Calculations on 2H-MoTe₂:O (P63/mmc, [O] = 2.6×10²⁰ cm⁻³, 1% of Te sites) (undoped r2SCAN+rVV10 cell shape and volume, layered bulk with periodically placed neutral dopants) with r2SCAN+rVV10 (remark: not checked against measurements) yield a mean linear lattice strain if the cell were freed of -0.108 %, a lattice strain along c if the cell were freed of 0.184 %, a lattice strain perpendicular to c if the cell were freed of -0.254 %, a linear lattice strain per dopant density of -4.16 Å³ and a calculated change in the band gap from the dopants' lattice strain alone of 0.016 eV. With r2SCAN meta-GGA, we obtain for BAs (F-43m) with Si on 6.25% of the As sites (2.3×10²¹ cm⁻³) (periodic array of neutral dopants, at the undoped r2SCAN lattice) (remark: not checked against measurements) a mean linear lattice strain if the cell were freed of -0.160 %, a linear lattice strain per dopant density of -0.70 Å³ and a calculated change in the band gap from the dopants' lattice strain alone of -0.005 eV. With r2SCAN meta-GGA, we obtain for Ti-doped InGaZnO₄ (R3m, 25% of Zn sites substituted, 3.1×10²¹ cm⁻³) (Ga–Zn layer-segregated crystal, periodically repeated neutral dopant, fixed undoped r2SCAN cell, mirror-only (m) site) (remark: not checked against measurements; another form is close in energy, and other methods may prefer it) a mean linear lattice strain if the cell were freed of 0.639 %, a lattice strain along c if the cell were freed of 0.476 %, a lattice strain perpendicular to c if the cell were freed of 0.721 %, a linear lattice strain per dopant density of 2.08 Å³ and a calculated change in the band gap from the dopants' lattice strain alone of -0.070 eV. Calculations on InN (P63mc) with Te on 2.78% of the N sites (8.9×10²⁰ cm⁻³) (periodic array of neutral dopants, at the undoped r2SCAN lattice) with r2SCAN meta-GGA (remark: not checked against measurements) yield a mean linear lattice strain if the cell were freed of 0.862 %, a lattice strain along c if the cell were freed of 0.995 %, a lattice strain perpendicular to c if the cell were freed of 0.795 % and a linear lattice strain per dopant density of 9.68 Å³. Calculations on the P-4m2 phase of GaAlAs₂ with carbon substituted for 6.25% of its aluminum atoms (6.8×10²⁰ dopants per cm³) (ordered alloy supercell, periodic charge-neutral doping, pristine r2SCAN lattice constants) with r2SCAN meta-GGA (remark: not checked against measurements) yield a mean linear lattice strain if the cell were freed of -0.440 %, a lattice strain along c if the cell were freed of -0.444 %, a lattice strain perpendicular to c if the cell were freed of -0.438 %, a linear lattice strain per dopant density of -6.44 Å³ and a calculated change in the band gap from the dopants' lattice strain alone of 0.042 eV. With r2SCAN meta-GGA, we obtain for the P-4m2 phase of GaAlAs₂ with beryllium substituted for 3.12% of its aluminum atoms (3.4×10²⁰ dopants per cm³) (ordered alloy supercell, periodic charge-neutral doping, pristine r2SCAN lattice constants) (remark: not checked against measurements) a mean linear lattice strain if the cell were freed of -0.136 %, a lattice strain along c if the cell were freed of -0.121 %, a lattice strain perpendicular to c if the cell were freed of -0.143 %, a linear lattice strain per dopant density of -3.96 Å³ and a calculated change in the band gap from the dopants' lattice strain alone of 0.013 eV. Calculations on Si (Fd-3m) with Mg on 0.781% of the Si sites (3.9×10²⁰ cm⁻³) (periodic array of neutral dopants, at the undoped r2SCAN lattice) with r2SCAN meta-GGA yield a mean linear lattice strain if the cell were freed of 0.146 % and a linear lattice strain per dopant density of 3.78 Å³. With r2SCAN meta-GGA, we obtain for BP (F-43m) with S on 1.56% of the P sites (6.7×10²⁰ cm⁻³) (periodic array of neutral dopants, at the undoped r2SCAN lattice) (remark: not checked against measurements) a mean linear lattice strain if the cell were freed of -0.015 %, a linear lattice strain per dopant density of -0.22 Å³ and a calculated change in the band gap from the dopants' lattice strain alone of -0.001 eV. Calculations on ZnO (P63mc) with Mo on 6.25% of the Zn sites (2.6×10²¹ cm⁻³) (periodic array of neutral dopants, at the undoped r2SCAN lattice, site symmetry m) with r2SCAN meta-GGA (remark: not checked against measurements; another form is close in energy, and other methods may prefer it) yield a mean linear lattice strain if the cell were freed of 0.561 %, a lattice strain along c if the cell were freed of -1.238 %, a lattice strain perpendicular to c if the cell were freed of 1.461 %, a linear lattice strain per dopant density of 2.12 Å³ and a calculated change in the band gap from the dopants' lattice strain alone of 0.008 eV.